DFT results

We ran PBE0 on a neutral S vacancy in PbSnSTe in R3m (28-atom cell) (remark: doubtful) and found that its calculated widest gap near the Fermi level is 0.996 eV.
We ran DFT (PBE) on trigonal YTiCdSi2 in P3m1, #156 (remark: doubtful: it includes the strain energy of another functional's geometry) and found that its energy of mixing from YTi2Si2 and YCd2Si2 in the P-3m1 structure is -21.34 meV/atom.
We ran DFT (PBEsol) on a two-dimensional (2D) nanosheet of Sn2PtSSe5 and found that its lattice constant a is 3.741 Å, its lattice constant b is 19.31 Å and its height between the outermost atoms is 3.226 Å.
We ran LDA (VWN) on a hexagonal ThAl2(11-20) slab in P6/mmm, #191 (11.0 Å thin film) and found that its density of states within about 0.2 eV of the Fermi level is 0.706 states/eV per atom.
We ran B3LYP on a neutral Si antisite on the Ge site (site 1 of 3) in monoclinic ordered Ge1.5Si1.5N4 in Pm, #6 (28 atoms per supercell) and found that its calculated widest gap near the Fermi level is 5.380 eV and its calculated gap between filled and empty levels is 5.380 eV.
When the (10-11) surface of hexagonal La2O2S in P-3m1 (9.3 Å film) is calculated with PBE0@PBE, the calculated band gap is 5.00 eV.
When trigonal In2GaAs2Sb in P3m1, #156 is calculated with DFT (PBE), the lattice constant a is 4.382 Å, the lattice constant c is 10.79 Å, the density is 5.286 g/cm³, the mean distance to the nearest neighbour is 2.627 Å and the shortest distance between two atoms is 2.499 Å.
We ran vdW-DF on tetragonal LiFeP in P4/nmm, #129 and found that its density of states within about 0.4 eV of the Fermi level is 0.558 states/eV per atom.